* Cu at the Σ7 symmetric tilt grain boundary of bcc Mo with boundary plane (321) and tilt axis [$\bar{1}$11], solute on the roomiest Mo site, 0.93 nm² of boundary per solute atom: r²SCAN (remark: this method missed its lab check) segregation energy relative to a substitutional site in bulk Mo (negative = favorable segregation) -0.09 eV